compound  symmetry  method  result
NaInSi2O6  C2/c  an optimally tuned hybrid (PBE-based, with a spin-orbit correction)  computed excess of the least direct gap over the band gap, by the optimally tuned hybrid 0.14 eV
LaBS3  Pna21  an optimally tuned hybrid (PBE-based, with a spin-orbit correction)  computed excess of the least direct gap over the band gap, by the optimally tuned hybrid 0.04 eV
Be(NH₂)₂  I-42d  an optimally tuned hybrid (PBE-based)  computed excess of the least direct gap over the band gap, by the optimally tuned hybrid 0.00 eV; tuned share of exact exchange at short range 39.5 %; spread of the Wannier function that it's tuned on 1.35 Å²
pretulite (scandium(III) phosphate)  -  an optimally tuned hybrid (PBE-based)  computed excess of the least direct gap over the band gap, by the optimally tuned hybrid 0.30 eV; tuned share of exact exchange at short range 32.9 %; spread of the Wannier function that it's tuned on 0.89 Å²
Ca₄CdO₅  I4/m  an optimally tuned hybrid (PBE-based, with a spin-orbit correction)  computed excess of the least direct gap over the band gap, by the optimally tuned hybrid 0.40 eV
BIBO (BiB₃O₆)  R-3  an optimally tuned hybrid (PBE-based, with a spin-orbit correction)  computed excess of the least direct gap over the band gap, by the optimally tuned hybrid 0.05 eV
NaCl-type baria  -  an optimally tuned hybrid (PBE-based, with a spin-orbit correction)  computed excess of the least direct gap over the band gap, by the optimally tuned hybrid 0.00 eV
TlAlO2  R32  an optimally tuned hybrid (PBE-based, with a spin-orbit correction)  computed excess of the least direct gap over the band gap, by the optimally tuned hybrid 0.34 eV
ZnB4O7  Cmcm  an optimally tuned hybrid (PBE-based, with a spin-orbit correction)  computed excess of the least direct gap over the band gap, by the optimally tuned hybrid 0.20 eV
B2 thallous chloride  -  an optimally tuned hybrid (PBE-based, with a spin-orbit correction)  computed excess of the least direct gap over the band gap, by the optimally tuned hybrid 0.34 eV
laurionite-type barium hydroxide iodide  -  an optimally tuned hybrid (PBE-based, with a spin-orbit correction)  computed excess of the least direct gap over the band gap, by the optimally tuned hybrid 0.00 eV
InHf₂SbO₈  C2/m  an optimally tuned hybrid (PBE-based, with a spin-orbit correction)  computed excess of the least direct gap over the band gap, by the optimally tuned hybrid 0.00 eV